Computed values

InGa2AlSb4 [P-42m, no. 111] by r2SCAN → a-axis length 6.245 Å, c-axis length 6.259 Å
K6Fe2O5 [Cm, no. 8] by HSE06 → a-axis length 6.872 Å, lattice parameter b 11.47 Å, c-axis length 6.692 Å
PdSe6Br2 [P-1, no. 2], Te incorporated on the Br sublattice, 1/6 substitution by r²SCAN+D3(BJ) → a-axis length 4.373 Å, lattice parameter b 7.582 Å, c-axis length 8.000 Å, mean dopant–nearest-neighbour distance 2.585 Å, lattice volume change on a per-atom basis -0.358 %
Pt5Se9Te [Cm] by r²SCAN+D3(BJ) → a-axis length 12.29 Å, lattice parameter b 3.765 Å, c-axis length 14.03 Å, density 9.424 g cm⁻³, mean nearest-neighbour distance 2.522 Å, angle between the a and c axes of the conventional cell 100.3 °
Ti2Ge [P4/nmm, no. 129] by r2SCAN → a-axis length 3.697 Å, c-axis length 7.128 Å, density 5.737 g cm⁻³, mean nearest-neighbour distance 2.626 Å, shortest interatomic distance 2.615 Å
FeIrB, thin film exposing the (100) face, ≈8-Å-thick layer, indices in the ordered crystal's lattice basis by PBEsol → a-axis length 5.855 Å, lattice parameter b 5.855 Å, mean nearest-neighbour distance 2.064 Å, vertical distance between the top and bottom atoms 7.081 Å
SrAuP [I-4m2, no. 119] by r2SCAN → a-axis length 4.319 Å, c-axis length 14.98 Å, density 7.497 g cm⁻³, mean nearest-neighbour distance 2.697 Å, shortest interatomic distance 2.320 Å
GaSF [Pnnm, no. 58], Sb incorporated on the S sublattice, 1/8 substitution by HSE06+D3 → a-axis length 5.094 Å, lattice parameter b 11.70 Å, c-axis length 3.741 Å, average distance from the dopant site to its 3 nearest neighbors 2.564 Å, lattice volume change on a per-atom basis 3.731 %
RuPd3Ni2 [P2/m] by r2SCAN → a-axis length 3.783 Å, lattice parameter b 3.731 Å, c-axis length 5.954 Å, density 11.21 g cm⁻³, mean nearest-neighbour distance 2.622 Å, Ru–neighbour distance averaged over the 12 closest atoms 2.649 Å
Co2FeAl [Fm-3m], Ag substituting for Co, 12.5% Ag by r2SCAN → a-axis length 5.769 Å, average distance from the dopant site to its 8 nearest neighbors 2.581 Å, lattice volume change on a per-atom basis 5.960 %
Ag2Cu3NiSn2 [Pm, no. 6] by r2SCAN → a-axis length 4.795 Å, lattice parameter b 4.404 Å, c-axis length 5.830 Å
Cd6S5Se [P2/m, no. 10], Br incorporated on the Se sublattice, 1/4 substitution by r2SCAN → a-axis length 6.746 Å, lattice parameter b 3.887 Å, c-axis length 9.533 Å, average distance from the dopant site to its 6 nearest neighbors 2.923 Å, lattice volume change on a per-atom basis 0.506 %
barytocalcite BaCaC2O6, S incorporated on the O sublattice (site 4 of 4), 1/24 substitution by HSE06 → a-axis length 6.603 Å, lattice parameter b 5.295 Å, c-axis length 8.434 Å, mean dopant–nearest-neighbour distance 1.737 Å, lattice volume change on a per-atom basis 4.534 %
GaGe2Sb [I-42d] by r2SCAN → a-axis length 5.917 Å, c-axis length 11.89 Å
ThHg3 [P63/mmc, no. 194] by r2SCAN → a-axis length 6.799 Å, c-axis length 4.971 Å [measured: a = 6.716, c = 4.902 Å (Ni3Sn type)]
YCu6Ge2 [P4/mmm, no. 123], Ga incorporated on the Ge sublattice, 1/8 substitution by r2SCAN → a-axis length 4.037 Å, c-axis length 7.975 Å, average distance from the dopant site to its 5 nearest neighbors 2.410 Å, lattice volume change on a per-atom basis 0.054 %
FrVTe2 [C2/c, no. 15] by r2SCAN → a-axis length 8.362 Å, lattice parameter b 13.92 Å, c-axis length 6.425 Å, density 5.108 g cm⁻³, mean nearest-neighbour distance 2.966 Å, angle between the a and c axes of the conventional cell 113.0 °
HfTiGe [P-62m, no. 189] by r2SCAN → a-axis length 7.047 Å, c-axis length 3.696 Å, density 9.371 g cm⁻³, mean nearest-neighbour distance 2.675 Å, shortest interatomic distance 2.551 Å
chalcopyrite AgAlTe2, P incorporated on the Te sublattice, 1/16 substitution by r2SCAN → a-axis length 6.337 Å, c-axis length 11.96 Å, average distance from the dopant site to its 4 nearest neighbors 2.385 Å, lattice volume change on a per-atom basis -2.343 %
Sr2ZnGe2OS6 [P-421m], Bi substituting for S (next to 1 Ge), 1 in 12 by r2SCAN → a-axis length 9.491 Å, c-axis length 6.346 Å, mean dopant–nearest-neighbour distance 2.583 Å, lattice volume change on a per-atom basis 3.162 %
ilmenite MgTiO3, Ir incorporated on the Mg sublattice, 1/8 substitution by r2SCAN → a-axis length 5.064 Å, c-axis length 13.90 Å, average distance from the dopant site to its 6 nearest neighbors 2.084 Å, lattice volume change on a per-atom basis 0.644 %
Mn5Si3-type Y5Si3, Sr incorporated on the Y sublattice (15-fold site), 1/20 substitution by r2SCAN → a-axis length 8.473 Å, c-axis length 6.454 Å, average distance from the dopant site to its 15 nearest neighbors 3.574 Å, lattice volume change on a per-atom basis 1.333 %
Cu2CdSiS4 [Pmn21, no. 31], Ta incorporated on the Cu sublattice, 1/8 substitution by r2SCAN → a-axis length 7.661 Å, lattice parameter b 6.510 Å, c-axis length 6.260 Å, average distance from the dopant site to its 4 nearest neighbors 2.397 Å, lattice volume change on a per-atom basis 2.098 %
orthorhombic Cu2ZnGeS4, Ir incorporated on the Zn sublattice, 1/4 substitution by HSE06 → a-axis length 7.468 Å, lattice parameter b 6.434 Å, c-axis length 6.255 Å, average distance from the dopant site to its 4 nearest neighbors 2.326 Å, lattice volume change on a per-atom basis -0.828 %